Simulation summary

1. fluorite-type cobalt disilicide (space group No. 225), +1.6% biaxial strain in the (001) plane, other dimensions held: PBEsol lowest ω_opt(Γ) (< 0 if imaginary) 313.9 cm⁻¹
2. BeGeP2 (space group No. 122), -3% uniaxial strain along [001]: PET-OMat-S (machine-learned potential) lowest ω_opt(Γ) (< 0 if imaginary) 132.6 cm⁻¹
3. B32 sodium thallide: PBE lowest ω_opt(Γ) (< 0 if imaginary) 57.32 cm⁻¹
4. half-Heusler yttrium platinum antimonide, -2% biaxial strain in the (001) plane: PBE lowest ω_opt(Γ) (< 0 if imaginary) 126.4 cm⁻¹
5. WS2 (space group P63/mmc), +3% uniaxial strain along [1-100]: PET-OMat-S+D3(BJ) (machine-learned potential) lowest ω_opt(Γ) (< 0 if imaginary) 21.59 cm⁻¹
6. GeSi3 (space group C2), -4.5% biaxial strain in the (001) plane: MACE-MPA-0 (machine-learned potential) lowest ω_opt(Γ) (< 0 if imaginary) 76.46 cm⁻¹
7. ordered Sn0.5Ge0.5O2 (space group No. 113): MACE-MPA-0+D3(BJ) (machine-learned potential) lowest ω_opt(Γ) (< 0 if imaginary) 118.3 cm⁻¹
8. LiInO2 (lithium indium oxide) (space group No. 166): PBEsol lowest ω_opt(Γ) (< 0 if imaginary) 113.4 cm⁻¹, mean clamped-ion dielectric constant 4.153, long-wavelength index of refraction (isotropic average) 2.038, double refraction (ne − no) -0.180
9. SnC (space group P63mc): PBEsol lowest ω_opt(Γ) (< 0 if imaginary) 75.13 cm⁻¹
10. In2SeS (space group P21/m): PBE+D3(BJ) lowest ω_opt(Γ) (< 0 if imaginary) 33.19 cm⁻¹
11. In2PN (space group No. 160): PBE lowest ω_opt(Γ) (< 0 if imaginary) 61.43 cm⁻¹
12. WMo (space group Cmmm), +0.8% uniaxial strain along [001]: AM05 lowest ω_opt(Γ) (< 0 if imaginary) 145.3 cm⁻¹
13. L21 MnNi2Si: PBEsol lowest ω_opt(Γ) (< 0 if imaginary) 146.0 cm⁻¹
14. ordered Sn0.25Si0.75 (space group No. 42): LDA lowest ω_opt(Γ) (< 0 if imaginary) 98.41 cm⁻¹
15. ZrSnS4 (space group No. 10): PBE+D3(BJ) lowest ω_opt(Γ) (< 0 if imaginary) 38.33 cm⁻¹
16. WMo2 (space group No. 164), +2.4% uniaxial strain along [0001]: PET-OMAD-S (machine-learned potential) lowest ω_opt(Γ) (< 0 if imaginary) 178.1 cm⁻¹
17. ordered Zr0.5Ti0.5Cl4 (space group No. 3): PBE+D3(BJ) lowest ω_opt(Γ) (< 0 if imaginary) 45.10 cm⁻¹, mean clamped-ion dielectric constant 3.649, long-wavelength index of refraction (isotropic average) 1.910
18. Ca2AuAs (space group No. 225), +1.5% biaxial strain in the (110) plane: PBE lowest ω_opt(Γ) (< 0 if imaginary) 53.60 cm⁻¹
19. NbS2, sheet, +3% biaxial strain in its plane: GFN1-xTB (tight binding) lowest ω_opt(Γ) (< 0 if imaginary) 166.8 cm⁻¹
20. YGaO3 (space group R32): PBE lowest ω_opt(Γ) (< 0 if imaginary) 121.6 cm⁻¹
21. Sr4P3 (space group No. 220): PET-OMat-S (machine-learned potential) lowest ω_opt(Γ) (< 0 if imaginary) 62.83 cm⁻¹
22. Fe3Co4 (space group No. 166): MEAM (force field) lowest ω_opt(Γ) (< 0 if imaginary) 76.37 cm⁻¹
23. V2MoRu (space group No. 225): WC lowest ω_opt(Γ) (< 0 if imaginary) 200.7 cm⁻¹
24. hexagonal La2O3 (space group P-3m1): PET-OMAD-S (machine-learned potential) (remark: doubtful: it relaxed to a cell whose proportions differ from the given one's by over 8%) lowest ω_opt(Γ) (< 0 if imaginary) 115.8 cm⁻¹